First-principles data

## strontium calcium manganese oxide (SrCaMn<sub>2</sub>O<sub>6</sub>) (P-6m2, hexagonal)
r²SCAN+U results
net magnetic moment: 0.00 μB per atom

## calcium nickel oxide (CaNiO<sub>3</sub>) (R-3c, rhombohedral)
r2SCAN results
net magnetic moment: 0.00 μB per atom

## AcPd2 (I41/amd)
r2SCAN results
net magnetic moment: 0.00 μB per atom

## YbSO<sub>4</sub> (P6<sub>4</sub>22, hexagonal)
PBE results
net magnetic moment: 0.00 μB per atom

## strontium tantalum molybdenum oxide (Sr<sub>2</sub>TaMoO<sub>6</sub>) (P2<sub>1</sub>/m, monoclinic)
r2SCAN results
net magnetic moment: 0.00 μB per atom

## ordered UAs<sub>0.5</sub>P<sub>0.5</sub> (R-3m, rhombohedral)
r²SCAN+rVV10 results
net magnetic moment: 0.00 μB per atom

## cesium rhodium niobium telluride (Cs<sub>2</sub>Rh<sub>3</sub>Nb<sub>3</sub>Te<sub>12</sub>) (P1, triclinic)
r²SCAN+rVV10 results
net magnetic moment: 0.00 μB per atom

## B<sub>2</sub>AsP (P-4m2, tetragonal)
r2SCAN results
net magnetic moment: 0.00 μB per atom

## chalcopyrite CdGeP2 (I-42d)
HSEsol results
net magnetic moment: 0.00 μB per atom

## sodium manganese oxide (Na<sub>6</sub>MnO<sub>4</sub>) (P6<sub>3</sub>mc, hexagonal)
r2SCAN results
net magnetic moment: 0.00 μB per atom

## Ga2SiBr6 (P-1)
r²SCAN+D4 results
net magnetic moment: 0.00 μB per atom

## lithium barium calcium nitride (Li<sub>2</sub>BaCaN<sub>2</sub>) (P2<sub>1</sub>/m, monoclinic)
r2SCAN results
net magnetic moment: 0.00 μB per atom